{"compound": "rhombohedral Tl2O(0001)/rhombohedral Al2O3(0001) interface", "method": "r²SCAN+rVV10 with HSE06 band edges", "valence band offset ΔEv (positive if lower in Al2O3) [eV]": 2.19, "conduction band offset ΔEc (positive if lower in Al2O3) [eV]": -5.04}